{"formula": "Ba₂WO₅", "sg": "Pnma", "case": "under uniaxial strain of +3% in the [001] direction", "xc": "PET-MAD-S 1.6 (machine-learned potential)", "elastic strain energy [meV/atom]": 4.834, "uniaxial stress (tension positive) [GPa]": 3.370}
{"formula": "ordered PbSe₀.₅Te₀.₅", "sg": "Pmm2", "case": "under uniaxial strain of +1.6% in the [010] direction", "xc": "DFT-PBEsol", "elastic strain energy [meV/atom]": 2.856, "uniaxial stress (tension positive) [GPa]": 1.780}
{"formula": "CsZn₂BO₃Cl₂", "sg": "R32", "case": "(0001) in-plane biaxial strain of -1.5%, no out-of-plane cell relaxation", "xc": "DFT-PBEsol", "elastic strain energy [meV/atom]": 4.145, "half-trace of the in-plane stress tensor (compression negative) [GPa]": -1.998}
{"formula": "LiZrPtIn", "sg": "F-43m", "case": "-1% biaxial strain in the (001) plane", "xc": "MACE-MPA-0 (machine-learned potential)", "elastic strain energy [meV/atom]": 1.818, "half-trace of the in-plane stress tensor (compression negative) [GPa]": -1.661}
{"formula": "Al₈P₄As₃Sb", "sg": "P3m1", "case": "under uniaxial strain of -2.25% in the [11-20] direction", "xc": "SevenNet-0 (machine-learned potential)", "elastic strain energy [meV/atom]": 3.130, "uniaxial stress (tension positive) [GPa]": -1.924}
{"formula": "Sn₇Se₂Te₅", "sg": "C2/m", "case": "+1.5% [100]/[010] shear strain", "xc": "PET-OMAD-S (machine-learned potential)", "elastic strain energy [meV/atom]": 1.052, "shear stress [GPa]": 0.756}
{"formula": "cubic BP", "case": "biaxial ε∥ = -3%, (110) plane", "xc": "PET-OMat-S (machine-learned potential)", "elastic strain energy [meV/atom]": 27.31, "half-trace of the in-plane stress tensor (compression negative) [GPa]": -13.02}
{"formula": "SiO₂", "sg": "Ibam", "case": "biaxial ε∥ = -3.6%, (010) plane", "xc": "DFT-PBEsol", "elastic strain energy [meV/atom]": 8.961, "half-trace of the in-plane stress tensor (compression negative) [GPa]": -3.146}